{"compound": "NbSb₃O₁₀", "space_group": "Cm, #8", "method": "r2SCAN", "calculated VBM–CBM gap [eV]": 1.76}
{"compound": "R8 Ge", "space_group": "R3̄, #148", "system": "substitutional phosphorus dopant (site 2 of 2), 1 in every 32 substituted", "method": "PBE", "remark": "doubtful: it includes the strain energy of another functional's geometry", "substitutional energy [eV]": 0.21}
{"compound": "MoSi₂C₃", "space_group": "P3m1, #156", "method": "PBEsol", "cell parameter a [Å]": 3.096, "unit-cell edge length c [Å]": 16.02}
{"compound": "β-GaN(110) surface", "system": "7.9 Å slab", "method": "HSE06@PBE", "calculated VBM–CBM gap [eV]": 2.76, "expt.": "bulk GaN (cubic, F-43m): band gap = 3.3 eV"}
{"compound": "AuSn", "system": "(101̄0) thin film, approx. thickness 8 Å, Cu instead of the outermost Sn", "method": "PBE", "work function [eV]": 4.82}
{"compound": "CdZnS₂(112̄0) surface", "space_group": "P3m1, #156", "system": "6.0 Å slab", "method": "AM05", "conduction band minimum below the vacuum level [eV]": 3.63}
{"compound": "SnSi(100) surface", "space_group": "Pmma, #51", "system": "H-terminated 8.4 Å slab", "method": "PBE", "calculated VBM–CBM gap [eV]": 1.06}
{"compound": "Al2CS", "space_group": "R-3m", "system": "(11-20) surface, 6.4 Å film", "method": "rev-vdW-DF2", "conduction band minimum below the vacuum level [eV]": 4.26}
{"compound": "CrP(112̄0) surface", "space_group": "P6₃/mmc, #194", "system": "7.6 Å slab", "method": "LDA", "remark": "doubtful", "work function [eV]": 4.85}
{"compound": "LuInGaAlO₆", "space_group": "Cm, #8", "method": "PBE", "remark": "doubtful", "hole effective mass m_h* harmonically averaged over directions [m₀]": 2.442}
{"compound": "rhombohedral Sb(101̄1) surface", "space_group": "R3̄m, #166", "system": "7.2 Å slab", "method": "PBE+D3(BJ)", "remark": "doubtful", "work function [eV]": 4.49, "expt.": "Sb (R-3m): work function = 4.47 eV"}
{"compound": "hcp Mg", "space_group": "P6₃/mmc, #194", "method": "AM05", "density of states N(E) averaged over approximately E_F ± 0.4 eV [states/eV per atom]": 0.381}
{"compound": "Na2TiO3", "space_group": "C2/c", "method": "WC", "remark": "doubtful: it includes the strain energy of another functional's geometry", "formation energy [eV atom⁻¹]": -2.56, "expt.": "Na2TiO3 (phase not stated): formation enthalpy = -1551.6 kJ/mol (298.15 K)"}
{"compound": "Sc₃AlIn₂N₆", "space_group": "Cm, #8", "system": "oxygen dopant on a nitrogen site (next to 1 Al, 4 In and 1 Sc), 16.7% O substitution", "method": "r2SCAN", "cell parameter a [Å]": 16.46, "lattice constant b [Å]": 3.186, "unit-cell edge length c [Å]": 5.509, "mean dopant–neighbour distance over the 6 closest atoms [Å]": 2.318, "ΔV_atom/V_atom [%]": 0.266}
{"compound": "KSrCO3F", "space_group": "P-6m2", "system": "(11-20) surface, 13.1 Å film", "method": "PBEsol", "γ_surf [J/m²]": 0.45}
{"compound": "Al₃V₃N₈", "space_group": "R3, #146", "system": "gallium dopant on an aluminum site, 1 in every 6 substituted", "method": "PBEsol", "substitutional energy [eV]": 1.84}
{"compound": "WMoSSe₃", "space_group": "Cm, #8", "system": "2D slab, 1L", "method": "GLLB-SC", "calculated direct band gap [eV]": 2.066}
{"compound": "Ag₂Au", "space_group": "C2/c, #15", "method": "PBEsol", "mean atomic volume [Å³ per atom]": 16.7}
{"compound": "V₂C(101̄0) surface", "space_group": "P3̄m1, #164", "system": "5.0 Å slab", "method": "PBEsol", "γ_surf [J/m²]": 3.63}
{"compound": "anticotunnite Na₂S", "method": "PBEsol", "cell parameter a [Å]": 7.060, "lattice constant b [Å]": 4.270, "unit-cell edge length c [Å]": 8.324, "mass density [g/cm3]": 2.065, "average nearest-neighbor distance ⟨d_NN⟩ [Å]": 2.768, "smallest interatomic separation [Å]": 2.721, "expt.": "Na2S (cubic, Fm-3m): density = 1.856 g/cm³ (287 K)"}
{"compound": "TiSi₃O₈", "space_group": "Immm, #71", "system": "nitrogen dopant on an oxygen site (site 2 of 3), 1 in every 24 substituted", "method": "PW91", "cell spin magnetic moment [Bohr magnetons]": 1, "maximum local spin moment [Bohr magnetons]": 0.760}
{"compound": "Si₃N₄", "system": "(0001) thin film, approx. thickness 7 Å, P instead of the outermost N", "method": "PBEsol", "ionization potential [eV]": 5.84}
{"compound": "Sn3PtSe8", "space_group": "P2/m", "system": "Sb substituting for Sn (site 3 of 3), 1 in 6", "method": "r2SCAN+rVV10", "calculated energy of the lowest unoccupied state relative to the highest occupied state [eV]": 0.000}
{"compound": "Co₄SiV", "space_group": "Pmc2₁, #26", "method": "PBEsol", "magnetization M [μB/atom]": 0.18}